Calculated properties

According to HSE06, P on C's site next to a vacancy of C in 4H-SiC (P63mc) (4H polytype, charge 0, spin 1/2, on the hexagonal site of C and the quasi-cubic site of C, about Cs symmetry, nucleus: P with 4 Si at 2.14 to 2.26 Å, part of the defect, 3.4 Å from the atom with the most spin) (remark: this charge is never the stable one) has a net spin on the atom (in its Voronoi cell) of 0.006 electrons, a net s spin on the atom (in its PAW sphere) of -0.001 electrons, a net p spin on the atom (in its PAW sphere) of -0.003 electrons and a net d spin on the atom (in its PAW sphere) of 0.002 electrons. At the DD-PBE0 on HSE06 geometries level, the rhenium interstitial in diamond cubic Si (charge 0, spin 1/2, about D2 symmetry, nucleus: Si with 4 Si at 2.35 to 2.36 Å, 5.95 Å from the atom with the most spin, mean of 4 alike) (remark: sensitive to the k-mesh) shows a net spin on the atom (in its Voronoi cell) of 0.010 electrons. According to PBEsol on HSE06 geometries, Y on Hf's site next to a vacancy of O in monoclinic HfO2 (P21/c) (charge 0, spin 1/2, on the O site with 3 Hf at a mean 2.08 Å, about C1 symmetry, nucleus: Hf with 6 O at 2.03 to 2.22 Å, with the most spin) has a net spin on the atom (in its Voronoi cell) of 0.278 electrons. At the HSE06 level, interstitial Fe in beta-Si3N4 (P63/m) (charge 0, spin 1, about S6 symmetry, nucleus: Si with 4 N at 1.73 to 1.74 Å, 4.53 Å from the atom with the most spin, mean of 6 alike) shows a net spin on the atom (in its Voronoi cell) of -0.002 electrons and a net p spin on the atom (in its PAW sphere) of -0.001 electrons. According to PBEsol on HSE06 geometries, the silver interstitial in α-quartz SiO2 (charge 0, spin 1/2, about C2 symmetry, nucleus: Ag with 4 O at 2.36 to 2.58 Å and 1 Si at 2.46 Å, part of the defect and with the most spin) (remark: this charge is never the stable one) has a net spin on the atom (in its Voronoi cell) of 0.346 electrons. According to DD-PBE0 on HSE06 geometries, a complex of nitrogen replacing oxygen and an oxygen monovacancy in hafnon (HfSiO4) (charge 0, spin 1/2, about Cs symmetry, nucleus: Si with 1 N at 1.63 Å and 2 O at 1.64 Å, with the most spin) (remark: this charge is never the stable one) has a net spin on the atom (in its Voronoi cell) of 0.463 electrons. According to HSE06, osmium replacing gallium in InGaZnO4 (P2/m, no. 10) (Ga and Zn ordered in rows, charge +2, spin 1/2, about Cs symmetry, nucleus: In with 6 O at 2.13 to 2.26 Å, 3.68 Å from the atom with the most spin, mean of 2 alike) has a net spin on the atom (in its Voronoi cell) of 0.003 electrons, a net s spin on the atom (in its PAW sphere) of 0.001 electrons, a net p spin on the atom (in its PAW sphere) of 0.002 electrons and a net d spin on the atom (in its PAW sphere) of 0.001 electrons. According to HSE06, a germanium monovacancy in zinc-blende Si0.5Ge0.5 (an ordered alloy, charge -1, spin 1/2, about Cs symmetry, nucleus: Si with 3 Ge at 2.42 to 2.46 Å, with the most spin) (remark: a lower, rearranged state exists; the state is in doubt; the ground state is unsure) has a net spin on the atom (in its Voronoi cell) of 0.270 electrons, a net s spin on the atom (in its PAW sphere) of 0.043 electrons and a net p spin on the atom (in its PAW sphere) of 0.083 electrons. According to DD-PBE0 on HSE06 geometries, a vacancy of In in zinc-blende InP (F-43m) (charge -1, spin 1, about C2v symmetry, nucleus: In with 4 P at 2.53 to 2.59 Å, 4.86 Å from the atom with the most spin, mean of 4 alike) (remark: a lower, rearranged state exists; the ground state is unsure) has a net spin on the atom (in its Voronoi cell) of 0.008 electrons.